DFT results

formula; case; theory; remark; quadrupole interaction constant C_Q of the ⁷¹Ga nucleus [MHz]
amorphous InGaZnO4; Ga atom (bonded to 4 O at 1.83 to 1.84 Å), defect-free, quenched sample 6; HSE06 on r2SCAN geometries; "such values missed their lab check; a learned potential made the glass"; 10.0